First-principles data

At the r²SCAN+U level, Mn4Fe6O15 (C2/c) shows a bulk modulus of 200 GPa.
According to r²SCAN+U, MgNi2O4 (I41/amd) has a bulk modulus of 168 GPa.